DFT results

rev-vdW-DF2 gives the splitting of surface-bound TaBr5 into adsorbed TaBr4 and one bromine adatom on the silicon-terminated (10-12) face of TaSi2 precovered with 13.8 hydrogen atoms per square nanometer (cell cross-section 1.53 nm^2) a stretched Ta-Br bond length in the TS geometry (bond breaking) of 3.29 Å, an absolute value of the transition-state imaginary frequency, frozen slab of 16 cm⁻¹, a Bader charge on the adsorbate in the transition state (net) of -0.23 e and a zero-point energy correction to the forward activation energy of 0.00 eV.